DFT results

r2SCAN run on tetragonal Zn₂ZrGe₄O₁₂ (space group P4/nbm, tetragonal) finished: magnetic moment = 0.0 μB per atom
r2SCAN run on hexagonal RbBr₂F (space group P6₃/mmc, hexagonal) finished: magnetic moment = 0.0 μB per atom
r2SCAN+rVV10 run on tetragonal LaRu₂Si₂ (space group I4/mmm, tetragonal) finished: magnetic moment = 0.0 μB per atom
LDA run on rhombohedral K₃Na₃La₄O₉ (space group R3m, rhombohedral) finished: magnetic moment = 0.0 μB per atom
r2SCAN run on cubic Ca₂HfSe₄ (space group Fd-3m, cubic) finished: magnetic moment = 0.0 μB per atom
r2SCAN+rVV10 run on rock-salt LaO (space group Fm-3m, cubic) finished: magnetic moment = 0.0 μB per atom
PBE run on trigonal RbAu₅Sn₄ (space group P-3m1, trigonal) finished: magnetic moment = 0.0 μB per atom
r2SCAN run on ScNi2Ge2Si (space group I4/mmm) finished: magnetic moment = 0.0 μB per atom
r2SCAN run on trigonal CsNa₄LaO₄ (space group P-3m1, trigonal) finished: magnetic moment = 0.0 μB per atom
r2SCAN run on rhombohedral Ba₃MgAl₈ (space group R-3m, rhombohedral) finished: magnetic moment = 0.0 μB per atom
r2SCAN run on tetragonal EuRh₂As₂ (space group I4/mmm, tetragonal) finished: magnetic moment = 0.0 μB per atom
r2SCAN run on hexagonal Pt₂GaSn₂ (space group P6₃/mmc, hexagonal) finished: magnetic moment = 0.0 μB per atom